Computed values

ZB indium(III) arsenide, substitutional N impurity at the As site, neutral defects at 1e20 cm⁻³; PBEsol (partly with r2SCAN force constants) + T-matrix and Boltzmann transport (remark: the same calculation in r2SCAN missed its lab check; the host's gap nearly or wholly closes in this functional); reduction in lattice thermal conductivity at room temperature 24 %; defect-induced thermal resistivity at room temperature 15 m K/kW
rutile TiO2 supercell (16 formula units) containing 2 interstitial H plus 1 Ba substituting for Ti, energetically most favorable arrangement found, stress-free (P1), referred to the ideal rutile cell with a ≤ b; DFT (PBEsol) (remark: the same calculation in PBEsol on the r2SCAN+rVV10 structure missed its lab check; the rutile cell is partly reconstructed; the rutile cell can't hold a distortion that may lower it); ε_∞,aa 6.35; optical dielectric constant along the b axis 6.40; clamped-ion dielectric constant in the c direction 7.39
SiC (space group F-43m), recoiling C atom, bonded to 4 Si, 184-atom cell at 0 K, kicked about 3° off [110], 33° from pointing at a bonded neighbour, on a line that passes 0.2 Å from the C atom 3.1 Å ahead, one trajectory after a recoil of 24.8 eV; PBEsol on r2SCAN geometries (remark: not checked against measurements); maximum potential energy along the trajectory relative to the perfect crystal 19.08 eV
(103)-oriented tetragonal diplatinum silicide surface (space group I4/mmm), outer planes as cut: Si/Pt/Pt/Si at depths of 0.0/0.4/1.3/1.8 Å, axes: 4.0 × 4.0 × 6.0 Å; r2SCAN+rVV10//rev-vdW-DF2 (remark: not checked against measurements); surface energy γ (at mid-range chemical potentials) 2.10 J m-2
amorphous Al2O3 surface with an OH density of 7.2 nm⁻², reaction O-H* + Ti(NMe2)4 → O-Ti(NMe2)3* + HNMe2 (Ti(NMe2)4 = tetrakis(dimethylamido)titanium), simulation cell cross-section 1.11 nm²; ωB97M-V//r2SCAN+rVV10 (remark: not checked against measurements; one patch of a glass that a learned potential made; other bonds change too; the slab has a lower form); energy of the separated products relative to the separated reactants -2.20 eV
iPrOH adsorbed on bare Ge(100), with buckled dimers (p(2×2)), molecularly adsorbed at 0.78 per nm²; RPBE-D3//r2SCAN+rVV10 (remark: the same calculation in r2SCAN+rVV10 missed its lab check); electronic adsorption energy ΔE_ads, exothermic negative -0.68 eV
hafnia, knocked-on oxygen atom, monoclinic baddeleyite structure, axes a < b < c, β = 99°, bonded to 4 Hf, 192-atom cell at 0 K, kicked along [0.99 -1 -0.94], 71° from pointing at a bonded neighbour, on a line that passes 0.1 Å from the O atom 3.6 Å ahead, one trajectory after a recoil of 14.3 eV; PBEsol on r2SCAN geometries (remark: not checked against measurements; may be off, as a trajectory didn't conserve energy well); maximum potential energy along the trajectory relative to the perfect crystal 10.86 eV
gaseous HfCpH2⁻, singlet, anion of: (cyclopentadienyl)dihydridohafnium; PBE0-D3(BJ)//ωB97X-D3(BJ) (remark: a ground state's spin is unsure); ΔE_elec(triplet − singlet) -0.09 eV
a-InGaZnO4 at a low density of 5.24 g/cm³, O atom (bonded to 1 In and 2 Ga at 1.87 to 2.20 Å), quenched, defect-free, sample ID 5; HSE06 on r2SCAN geometries (remark: such values missed their lab check; a learned potential made the glass); C_Q(¹⁷O) 6.88 MHz
gaseous CF3OO, name: trifluoromethylperoxyl radical; ωB97X-D3(BJ); internuclear distance of the C–F bond 1.320 Å; internuclear distance of the C–O bond 1.421 Å; O-O internuclear distance 1.310 Å
amorphous oxide of In and Ga in the atomic ratio 1:1, O atom (bonded to 3 In; 2.89 Å from the defect) at interstitial H (charge -1; as a hydroxyl; nearest metals Ga at 2.5 Å, In at 2.6 Å, Ga at 2.8 Å, In at 3.2 Å and In at 3.3 Å); r2SCAN meta-GGA (remark: not checked against measurements; a learned potential made the glass; metals trap two of the electrons, and in HSE06 such forms are almost never as stable as charge +1; without the cell's charged background, about 0.2 eV higher per unit of positive charge; with the core hole its sign may differ); initial-state ΔBE(O 1s) vs. the O mean in the defect-free film -0.67 eV; initial-state oxygen 1s core-electron binding energy minus that of the same atom without the defect -0.05 eV
Rh(111) with W in a quarter of its top layer; DFT (PBEsol) (remark: the added element's arrangement is assumed); first moment of the d-projected DOS of top-layer Rh, relative to the Fermi level -1.93 eV; first moment of the d-projected DOS of top-layer W, relative to the Fermi level -0.55 eV
heavily doped InAs (F-43m) with 3.12% substitution of In by B ([B] = 5.6×10²⁰ cm⁻³), ordered array of charge-neutral dopants, undoped lattice constants from r2SCAN+rVV10; r2SCAN meta-GGA (remark: not checked against measurements); ⟨Δa/a⟩ expected on full cell relaxation -0.660 %; fractional lattice constant change divided by dopant number density -11.88 Å³; calculated shift in band-gap energy when only the dopants' lattice strain is included 0.109 eV
amorphous InGaZnO_x (In/Ga/Zn molar ratio 3/1/1), Ga atom (with a share of the trapped electrons; neighbours O at 1.92, 1.94 and 2.04 Å; nearest metal In at 2.76 Å; 1.43 Å from the defect) at an O vacancy holding one H (charge -1; as H on metal; the missing O was bonded to 3 In and 1 Ga; nearest metals Ga at 1.4 Å, In at 2.0 Å, In at 2.5 Å, In at 3.6 Å and Ga at 3.9 Å); r2SCAN meta-GGA (remark: a learned potential made the glass; metals trap two of the electrons, and in HSE06 such forms are almost never as stable as charge +1); sphere-projected s population difference for the same atom (defective minus defect-free) 0.14
hydroxylated rutile SnO2(110), with 4.7 terminal OH and 4.7 bridging OH per nm², after replacing 9.3 OH per nm² by Cl, reaction OH(surface) + HCl(g) → Cl(surface) + H2O(g), 1.29 nm^2 surface supercell; r2SCAN+rVV10 (remark: not checked against measurements; sensitive to the slab's thickness); mean ΔE_rxn from zero up to this coverage 0.04 eV; mean differential reaction energy over the coverage step from 7.0 per nm² to this coverage 0.52 eV
interstitial O at the coincidence interface of NiAl(110) with bcc Ta(110), one solute atom per 0.70 nm², with Ta strained 0.1% and 0.1% to fit a 2:3 surface-cell match at 0° rotation; r2SCAN meta-GGA (remark: not checked against measurements; an idealized interface, with no sites tried inside the Ta; the conductor would break within itself first); free-surface segregation energy from an interstitial site in bulk NiAl (negative if bound) (solute on the Ta fracture surface) -4.74 eV
Mo(CH2CHCHCH2)3(g) + 12 H2O2(g) → Mo(s) + 12 CO2(g) + 21 H2(g); r2SCAN+rVV10//rev-vdW-DF2 (remark: this method missed its lab check, putting depositions too far uphill); reaction energy (electronic) -31.14 eV; free energy of reaction, ΔG_r, at 200 °C and a partial pressure of 1 bar for each gas -46.38 eV; free energy of reaction, ΔG_r, at 300 °C and a partial pressure of 1 bar for each gas -48.74 eV; free energy of reaction, ΔG_r, at 400 °C and a partial pressure of 1 bar for each gas -51.13 eV
decomposition of chemisorbed or physisorbed CH3CH2CH2C to surface-bound CH3CH2CHC and H on N/Ti-terminated TiN(100); harmonic transition-state theory on rev-vdW-DF2 (remark: this method missed its lab check on barriers); log10 of the forward rate coefficient in s⁻¹ at 200 °C 3.8; log10 of the forward rate coefficient in s⁻¹ at 300 °C 5.4; log10 of the forward rate coefficient in s⁻¹ at 400 °C 6.5; log10 of the reverse rate constant in s⁻¹ at 300 °C, per site at unit coverages 8.6
splitting of chemisorbed CH3CH2CH2CH2 into adsorbed CH3CH2CH2CH and a hydrogen adatom on Si-terminated Mo3Si(110); optB88-vdW//rev-vdW-DF2 (remark: the same calculation in rev-vdW-DF2 missed its lab check); activation barrier relative to the adsorbed reactant 1.06 eV
Cu substituting for Ru at the metastable form of the coincidence interface of RuAl(110) with O-terminated α-quartz SiO2(0001), solute occupying the most open Ru site, one per 1.26 nm², surface cells matched 10:6, rotated by 0°, SiO2 strained 1.1% and -1%; r2SCAN meta-GGA (remark: not checked against measurements; an idealized interface, with no sites tried inside the SiO2; the partner has distorted; the clean interface may be only metastable; the host has moments that may be an artifact; the interface was relaxed in a higher electronic state); E_seg relative to a substitutional site in bulk RuAl (negative if bound) -0.88 eV
alpha-quartz silicon dioxide, substitutional Al impurity at the Si site complexed with a substitutional F impurity at the O site, charge -1, spin 1/2, about C1 symmetry, nucleus: Al with 3 O at 1.71 to 1.73 Å and 1 F at 1.76 Å, part of the defect, 2.97 Å from the atom with the most spin; PBEsol on HSE06 geometries (remark: this charge is never the stable one); ²⁷Al quadrupolar coupling constant 7.23 MHz; net spin within the atom's Voronoi cell 0.045 electrons
H-terminated Si(100)-(2×1), one H per dimer atom, etch step (*Ge)2(*GeH)SiH + HCl(g) → (*Ge)(*GeH)SiHCl + *GeH (HCl breaking the Si-Ge back bond; Ge in place of three of the site's Si neighbours), 1.18 nm^2 surface supercell; transition-state theory on RPBE//r2SCAN+rVV10 (remark: r2SCAN+rVV10 missed its lab check on barriers; a lower path may exist; other bonds change too); base-10 logarithm of the forward rate per unoccupied site in s⁻¹, from the gas at 1 Torr, 25 °C -25.8; base-10 logarithm of the forward rate per unoccupied site in s⁻¹, from the gas at 1 Torr, 250 °C -13.5; base-10 logarithm of the forward rate per unoccupied site in s⁻¹, from the gas at 1 Torr, 600 °C -6.9
amorphous hydrogenated silicon carbonitride (a-SiCN:H) containing 39 at.% hydrogen (Si36N22C28H54 model), reaction Si-H + CH3OH → Si-OCH3 + H2 of one molecule with one Si-H bond, at one 1.49 Å Si–H bond selected for a low transition-state energy, attacked Si coordinated by 1 H, 2 N and 1 C, leaving H by 1 Si; transition-state theory on r2SCAN+rVV10 (remark: not checked against measurements; the glass is a bond-switching model; other bonds change too; no tunnelling or back reaction); lg A at 25 °C (prefactor A in s⁻¹, incl. ZPVE contribution) 12.6; intrinsic rate constant at 400 °C with the molecule in place at the bond (log10 of the value in s⁻¹) -0.6; log10 per-bond rate (s⁻¹, equilibrated with 1 bar of gas, 400 °C) -3.2; lg A at 400 °C (prefactor A in s⁻¹, incl. ZPVE contribution) 11.6; intrinsic rate constant at 900 °C with the molecule in place at the bond (log10 of the value in s⁻¹) 4.3; log10 per-bond rate (s⁻¹, equilibrated with 1 bar of gas, 900 °C) 0.3
gaseous CaS, name: calcium monosulfide; ωB97M-V//ωB97X-D3(BJ); S 3p character of the orbital vacated on vertical ionization 93 %; share of the vertical-ionization hole orbital not accounted for by the isolated atoms' occupied shells 7 %; RMS radius of the orbital vacated by vertical ionization 1.5 Å